Computed values

According to RPBE on rescaled r2SCAN geometries, the Ir-O pair (Ir on Cu's site and interstitial O) in Cu in Fm-3m (108-site supercell, 4.07 Å apart, sharing 1 host neighbour, O beside 6 Cu) (remark: not checked against measurements) has a binding energy (positive if they attract) of 0.002 eV.

According to RPBE on rescaled r2SCAN geometries, a pair of N atoms occupying interstitial sites in Mo in Im-3m (supercell with 108 lattice sites) (remark: not checked against measurements; the interaction reaches far, so further shells and periodic images may matter) has a binding energy (of the most stable configuration found, positive if they attract) of 0.294 eV.

According to PBEsol on rescaled r2SCAN geometries, the interstitial-interstitial C–N complex in Ru in P63/mmc (supercell of 96 sites, pair distance 3.53 Å, 1 shared host neighbour, C with 6 and N with 6 neighbouring Ru) (remark: not checked against measurements) has a binding energy (positive if they attract) of -0.101 eV.

According to RPBE on r2SCAN+rVV10 geometries, individual Sn atom on a free-standing 1H-WS2 membrane with a hole of one W atom and the six S atoms bonded to it (remark: the same calculation in r2SCAN+rVV10 missed its lab check; the empty opening is metastable) has a binding energy (at its deepest site, against the free atom, positive if bound) of 6.88 eV and an energy relative to an adatom on the pristine sheet (at its deepest site) of -6.41 eV.

According to RPBE-D3(0) on r2SCAN+rVV10 geometries, F/1H-WSe2 (one F atom, pristine free-standing monolayer) (remark: barely checked against measurements) has a binding energy (at its deepest site, against the free atom, positive if bound) of 1.67 eV and an energy relative to ½ F2 (at its deepest site) of -0.69 eV.

At the RPBE on r2SCAN+rVV10 geometries level, single Pb atom on unsupported graphene with a six-carbon hole (one ring) functionalized with F, one per rim atom on all 6 rim atoms (remark: the same calculation in r2SCAN+rVV10 missed its lab check; a lower state that displaces an atom of the sheet isn't counted) shows a binding energy (at its deepest site, against the free atom, positive if bound) of 0.01 eV and an energy relative to an adatom on the pristine sheet (at its deepest site) of -0.04 eV.

At the r2SCAN+rVV10 level, single Cr atom on suspended pristine single-layer 1H-MoS2, 2% biaxial tension applied (remark: this method missed its lab check) shows a binding energy (at its deepest site, against the free atom, positive if bound) of 1.51 eV, an energy relative to the free atom (at the transition state for passing through) of 0.79 eV, an energy relative to bulk Cr (at its deepest site) of 2.24 eV and an energy relative to bulk Cr (at the transition state for passing through) of 4.53 eV.

According to r2SCAN+rVV10, one Sc atom on free-standing monolayer 1H-MoTe2 with O in place of one Te of the upper face (remark: this method missed its lab check; at its deepest site the atom has taken the place of one Mo, which it pushed off) has a binding energy (at its deepest site, against the free atom, positive if bound) of 4.80 eV, an energy relative to bulk Sc (at its deepest site) of -0.61 eV and an energy relative to an adatom on the pristine sheet (at its deepest site) of -2.95 eV.